Simulation summary

Measurements on ZnSiAs2 (chalcopyrite, I-42d) at ambient pressure find a band gap of 1.74 eV (298 K, pseudodirect). At the HSE level, chalcopyrite zinc silicon arsenide (I-42d, tetragonal) (at 1.5 GPa) shows a calculated band gap Eg of 1.8 eV.
At the GW (G0W0 from r2SCAN) level, Ag2O4Zn (I41/a, tetragonal) shows a calculated band gap Eg of 1.9 eV.